First-principles data

Formula & System & Functional & Remark & Result \\
\hline
amorphous Si₃N₄ surface with 4.3 NH₂ nm⁻² and 4.3 NH nm⁻² & reaction [C5HF6O2]* + Mo(CO)6 → [C5HF6O2]Mo(CO)5* + CO at a full inhibitor layer of hexafluoroacetylacetone (enol) (bound by Hhfac + NH2* → C5HO2F6* + NH3; 1.7 per nm²), in-plane cell area 1.16 nm² & optB88-vdW//r2SCAN+rVV10 & not checked against measurements; its edge-sharing tetrahedra may be unusually reactive; one patch of a glass that a learned potential made; the slab has a lower form & apparent activation energy relative to the separated reactants 1.04 eV; barrier height measured from the adsorbed state 1.68 eV; energy of the adsorbed products relative to the separated reactants 0.52 eV; reaction energy between isolated reactants and isolated products 0.71 eV \\
bare Mo(110) & reaction Mo(C6H6)2 → C12H11Mo* + H* (by C-H scission) at a full inhibitor layer of butanethiol (bound by BuSH → C4H9S* + ½ H2; 5.9 per nm²), 1.54 nm² cell & r2SCAN+rVV10 & not checked against measurements; a structure isn't fully relaxed; from a constrained structure, not a true saddle; the inhibitors move aside, over an unknown barrier & apparent activation energy relative to the separated reactants 6.38 eV; ΔETS, inhibited minus uninhibited surface, each at its best site 9.74 eV \\
amorphous TiO2 with 4.1 OH per nm² & reaction O-[C4H12NSi]* + HfCl4 → O-HfCl3* + [C4H12NSi]Cl* at a full inhibitor layer of bis(dimethylamino)dimethylsilane (bound by SiMe2(NMe2)2 + H* → SiC4H12N* + C2H7N; 2.0 per nm²), less one molecule per cell,, 1.46 nm² cell & rev-vdW-DF2//r2SCAN+rVV10 & not checked against measurements; a higher saddle may lie on the way; one patch of a glass that a learned potential made & apparent activation energy relative to the separated reactants -0.03 eV; barrier height measured from the adsorbed state 1.49 eV \\
OH-terminated amorphous Al₂O₃ (7.2 OH nm⁻²) & reaction [C4H10O3P]* + Mo(cht)(CO)3 → [C4H10O3P]Mo(cht)(CO)2* + CO (Mo(cht)(CO)3 = tricarbonyl(cycloheptatriene)molybdenum) at a full inhibitor layer of butylphosphonic acid (bound by BuPO3H2 + OH* → PC4H10O3* + H2O; 5.4 per nm²), less one molecule per cell,, in-plane cell area 1.11 nm² & optB88-vdW//r2SCAN+rVV10 & not checked against measurements; an unconfirmed saddle; one patch of a glass that a learned potential made; the reference layer relaxed to a lower form; the slab has a lower form & apparent activation energy relative to the separated reactants 1.28 eV; barrier height measured from the adsorbed state 2.28 eV \\
amorphous HfO2 with 6.7 OH per nm² & reaction O-[C4H12NSi]* + Hf(NEtMe)4 → O-Hf(NEtMe)3* + [C4H12NSi]NEtMe (Hf(NEtMe)4 = tetrakis(ethylmethylamido)hafnium) at a full inhibitor layer of bis(dimethylamino)dimethylsilane (bound by SiMe2(NMe2)2 + H* → SiC4H12N* + C2H7N; 1.7 per nm²), 1.19 nm² cell & optB88-vdW//r2SCAN+rVV10 & not checked against measurements; a higher saddle may lie on the way; from a constrained structure, not a true saddle; one patch of a glass that a learned potential made; other bonds change too; the true top may be higher & apparent activation energy relative to the separated reactants 0.61 eV; barrier height measured from the adsorbed state 1.93 eV \\
OH-terminated amorphous SiO₂ (4.1 OH nm⁻²) & reaction [C5H9O2]* + HfCl4 → Cl* + [C5H9O2]HfCl3 at a full inhibitor layer of pivalic acid (bound by tBuCOOH + OH* → C5H9O2* + H2O; 2.8 per nm²), less one molecule per cell,, in-plane cell area 1.45 nm² & r2SCAN+rVV10 & not checked against measurements; one patch of a glass that a learned potential made; the slab has a lower form & apparent activation energy relative to the separated reactants 0.36 eV; barrier height measured from the adsorbed state 1.55 eV; energy of the adsorbed products relative to the separated reactants -0.48 eV; reaction energy between isolated reactants and isolated products 0.19 eV \\
bare Cu(111) & reaction HfCp(NMe2)3 → Hf(C5H5)(NMe2)2* + NMe2* (HfCp(NMe2)3 = (cyclopentadienyl)tris(dimethylamido)hafnium) at a full inhibitor layer of 3-hexyne (bound by hexyne → C6H9* + ½ H2; 2.7 per nm²), less one molecule per cell,, 1.48 nm² cell & optB88-vdW//r2SCAN+rVV10 & not checked against measurements; an unconfirmed saddle; the inhibitors move aside, over an unknown barrier & apparent activation energy relative to the separated reactants 0.97 eV; barrier height measured from the adsorbed state 2.16 eV; ΔETS, inhibited minus uninhibited surface, each at its best site 1.37 eV \\
clean Ru(0001) & reaction [C4H10O3P]H* + Ru(EtCp)2 → [C4H10O3P]Ru(EtCp)* + EtCpH (Ru(EtCp)2 = bis(ethylcyclopentadienyl)ruthenium) at a full inhibitor layer of butylphosphonic acid (bound by BuPO3H2 → PC4H10O3* + ½ H2; 5.7 per nm²), in-plane cell area 1.57 nm² & r2SCAN+rVV10 & not checked against measurements; from a constrained structure, not a true saddle; the reference layer relaxed to a lower form & apparent activation energy relative to the separated reactants 6.95 eV; barrier height measured from the adsorbed state 7.62 eV \\
bare W(110) & reaction MoCl5 → MoCl4* + Cl* at a full inhibitor layer of 1,2,4-triazole (bound by triazole → C2H3N3*; 2.7 per nm²), less one molecule per cell,, 1.48 nm² cell & rev-vdW-DF2//r2SCAN+rVV10 & not checked against measurements & apparent activation energy relative to the separated reactants -6.01 eV; barrier height measured from the adsorbed state 0.19 eV; ΔETS, inhibited minus uninhibited surface, each at its best site 0.13 eV; energy of the adsorbed products relative to the separated reactants -6.06 eV \\
carbon-bridged OSG (SiCOH) with bridging CH₂:O = 1:3 (model Si₃₂C₁₆O₄₈H₃₂) & reaction Si-C + H2 → Si-H + H-C of one molecule with one Si-C bond, single typical site: bond length 1.86 Å, Si under attack with 2 O and 2 C neighbors, departing C with 2 H and 2 Si neighbors and angles to the bond of 107°, 110° and 115° & r2SCAN+rVV10 & barely checked against measurements; the glass is a bond-switching model; other bonds change too; probably about 0.2 eV too low, to judge by coupled cluster on molecules & TS energy (relative to the isolated molecule and bare glass) 2.92 eV; reaction barrier measured from the molecule's most stable state beside the bond 2.97 eV \\
OH-terminated amorphous InGaZnO₄ (6.9 OH nm⁻²) & reaction O-[C3H9Si]* + MoO2Cl2 → O-MoO2Cl* + [C3H9Si]Cl at a full inhibitor layer of (dimethylamino)trimethylsilane (bound by SiMe3(NMe2) + H* → SiC3H9* + C2H7N; 3.4 per nm²), in-plane cell area 1.16 nm² & HSE06-D3(BJ)//r2SCAN+rVV10 & not checked against measurements; one patch of a glass that a learned potential made; the slab has a lower form & apparent activation energy relative to the separated reactants 1.73 eV; barrier height measured from the adsorbed state 2.15 eV; energy of the adsorbed products relative to the separated reactants 1.33 eV; reaction energy between isolated reactants and isolated products -0.68 eV \\
wurtzite CoO(0001) with 5.7 bridging OH per nm² (a model of cobalt's native oxide) & reaction O-H* + MoO2Cl2 → O-MoO2Cl* + HCl, 1.40 nm² cell & optB88-vdW//r2SCAN+rVV10 & r2SCAN+rVV10 missed its lab check on barriers; a lower path may exist; a structure isn't fully relaxed; other bonds change too; this method nearly closes the oxide's gap & apparent activation energy relative to the separated reactants -1.43 eV \\
native copper oxide modeled as Cu₂O(100) with 5.6 bridging OH nm⁻² & reaction Ru(tmm)(CO)3 → Ru(tmm)(CO)2* + CO (Ru(tmm)(CO)3 = tricarbonyl(trimethylenemethane)ruthenium) at a full inhibitor layer of bis(dimethylamino)dimethylsilane (bound by SiMe2(NMe2)2 + H* → SiC4H12N* + C2H7N; 1.4 per nm²), less one molecule per cell,, in-plane cell area 1.43 nm² & rev-vdW-DF2//r2SCAN+rVV10 & not checked against measurements; an unconfirmed saddle & apparent activation energy relative to the separated reactants 0.75 eV; barrier height measured from the adsorbed state 1.32 eV; ΔETS, inhibited minus uninhibited surface, each at its best site -0.17 eV \\
amorphous carbon-doped silicon oxide (SiCOH) with a methyl/Si molar ratio of unity (represented by Si₂₂C₂₂O₃₃H₆₆) & reaction Si-O + HBr → Si-Br + H-O of one molecule with one Si-O bond, at one 1.64 Å bond picked for a low transition state, with the attacked Si bonded to O at 1.62, O at 1.64, O at 1.65 and C at 1.84 Å, and the leaving O to 2 Si at an angle of 127° to the bond & r2SCAN+rVV10 & barely checked against measurements; the glass is a bond-switching model; probably about 0.2 eV too low, to judge by coupled cluster on molecules & TS energy (relative to the isolated molecule and bare glass) 0.77 eV; reaction barrier measured from the molecule's most stable state beside the bond 1.26 eV \\
bare (100) face of TiN & reaction Mo(PhEt)2 → C16H19Mo* + H* (by C-H scission, on the surface's metal atoms; Mo(PhEt)2 = bis(ethylbenzene)molybdenum) at a full inhibitor layer of aniline (bound by aniline → C6H6N* + ½ H2; 4.5 per nm²), less one molecule per cell,, in-plane cell area 1.78 nm² & rev-vdW-DF2//r2SCAN+rVV10 & not checked against measurements; a structure isn't fully relaxed; other bonds change too & apparent activation energy relative to the separated reactants 1.02 eV; ΔETS, inhibited minus uninhibited surface, each at its best site 0.83 eV; energy of the adsorbed products relative to the separated reactants 0.91 eV \\
hydroxylated monoclinic ZrO₂(1̄11) with 4.5 bridging OH nm⁻² & reaction Zr(NMe2)4 → Zr(NMe2)3* + NMe2* (Zr(NMe2)4 = tetrakis(dimethylamido)zirconium) at a full inhibitor layer of acetic acid (bound by AcOH + OH* → C2H3O2* + H2O; 4.5 per nm²), less one molecule per cell,, in-plane cell area 1.33 nm² & ωB97M-V//r2SCAN+rVV10 & not checked against measurements; from a constrained structure, not a true saddle & apparent activation energy relative to the separated reactants -0.56 eV; barrier height measured from the adsorbed state 0.66 eV; ΔETS, inhibited minus uninhibited surface, each at its best site 1.33 eV \\
glassy phosphosilicate network of composition Si₃₂P₄O₇₄ with 0.125 P atoms per Si & reaction P-O + H2O → P-OH + H-O of one molecule with one P-O bond, averaged over 3 representative bonds & PBE0-D3(BJ) on r2SCAN+rVV10 geometries & barely checked against measurements; the glass is a bond-switching model; probably about 0.2 eV too low, to judge by coupled cluster on molecules; the H passes by way of another atom; at some sites a higher saddle may lie on the way & TS energy (relative to the isolated molecule and bare glass) 1.56 eV \\
vitreous SrTiO₃ & reaction Sr-O + H2O → Sr-OH + H-O of one molecule with one Sr-O bond, one 2.63 Å bond, chosen for its low-lying saddle point, between the attacked Sr (bonded to 7 O) and the leaving O (bonded to 1 Ti and 3 Sr, at 90°, 118° and 145° to the bond) & r2SCAN+rVV10 & barely checked against measurements; a learned potential made the glass; other bonds change too; probably about 0.2 eV too low, to judge by coupled cluster on molecules; the search is unsure in glasses with a metal; the attacked bond doesn't fully break & TS energy (relative to the isolated molecule and bare glass) -1.09 eV \\
hydrogen-free silicon oxycarbide glass with 9 atomic percent carbon (simulated as Si₄₂C₁₀O₆₄) & reaction Si-O + HF → Si-F + H-O of one molecule with one Si-O bond, single typical site: bond length 1.61 Å, Si under attack with 4 O neighbors, departing O with 2 Si neighbors and a bond angle of 122° & r2SCAN+rVV10 & barely checked against measurements; the glass is a bond-switching model; probably about 0.2 eV too low, to judge by coupled cluster on molecules; the attacked bond doesn't fully break & TS energy (relative to the isolated molecule and bare glass) 0.71 eV; reaction barrier measured from the molecule's most stable state beside the bond 1.20 eV \\
W native oxide, modeled as a-WO₃ with 4.1 OH/nm² & reaction Hf(NMe2)4 → HfC8H24N4(H2)* (in which the surface's O-H bond parts, with what it took from the surface in brackets; Hf(NMe2)4 = tetrakis(dimethylamido)hafnium) at a full inhibitor layer of acetic acid (bound by AcOH + OH* → C2H3O2* + H2O; 3.4 per nm²), less one molecule per cell,, in-plane cell area 1.46 nm² & optB88-vdW//r2SCAN+rVV10 & not checked against measurements; one patch of a glass that a learned potential made & apparent activation energy relative to the separated reactants -1.01 eV; barrier height measured from the adsorbed state 0.69 eV; energy of the adsorbed products relative to the separated reactants -3.35 eV \\
amorphous SiBCN with 8% H (modelled as Si28B24N54C8H10) & reaction Si-C + NH3 → Si-NH2 + H-C of one molecule with one Si-C bond, at one 1.88 Å bond picked as typical, with the attacked Si bonded to 3 N and 1 C, and the leaving C to 1 B and 3 Si at angles of 77°, 99° and 115° to the bond & r2SCAN+rVV10 & barely checked against measurements; the glass is a bond-switching model; other bonds change too; this glass's gap and easiest reactions may be those of defects; probably about 0.2 eV too low, to judge by coupled cluster on molecules; the highest of 2 saddles; the H passes by way of another atom; a higher saddle may lie on the way; the search may have missed a lower form; counted from a lower form of the glass & TS energy (relative to the isolated molecule and bare glass) 2.90 eV \\
a-Si:H (10% H, H₁₂Si₁₀₈ cell) & reaction Si-Si + H2 → Si-H + H-Si of one molecule with one Si-Si bond, at one 2.43 Å bond picked for a low product, with the attacked Si bonded to 4 Si, and the leaving Si to 4 Si at angles of 62°, 91° and 119° to the bond & PBE0-D3(BJ) on r2SCAN+rVV10 geometries & barely checked against measurements; a learned potential made the glass; some cells of the glass have a lower form; probably about 0.2 eV too low, to judge by coupled cluster on molecules; the highest of 2 saddles; a higher saddle may lie on the way & TS energy (relative to the isolated molecule and bare glass) 1.18 eV \\
bare (001) face of TiSi₂ in the C54 structure (Strukturbericht notation) & reaction [C6H6N]* + MoCl5 → Cl* + [C6H6N]MoCl4 at a full inhibitor layer of aniline (bound by aniline → C6H6N* + H*; 4.5 per nm²), in-plane cell area 1.57 nm² & rev-vdW-DF2//r2SCAN+rVV10 & not checked against measurements; from a constrained structure, not a true saddle; the slab has a lower form & apparent activation energy relative to the separated reactants 1.24 eV \\
H/Si(100)-(2×1) at one H per dimer atom & reaction Mo(PhEt)2 → Mo(PhEt)* + PhEt (with further changes of bonds; Mo(PhEt)2 = bis(ethylbenzene)molybdenum), in-plane cell area 1.18 nm² & HSE06-D3(BJ)//r2SCAN+rVV10 & r2SCAN+rVV10 missed its lab check on barriers; a lower path may exist; a structure isn't fully relaxed; from a constrained structure, not a true saddle & apparent activation energy relative to the separated reactants 1.45 eV \\